Calculated properties

Formula  Space group  Functional  Result
NaRbTeSe  P3m1, No. 156  HSE  calculated Eg^dir 1.812 eV
HfCd  P4/nmm, No. 129  PET-OMAD-S (machine-learned potential)  Hill shear modulus 43.95 GPa; aggregate Young's modulus Y (VRH) 112.0 GPa; C11 159.2 GPa; C12 34.85 GPa; C13 56.82 GPa; C33 129.9 GPa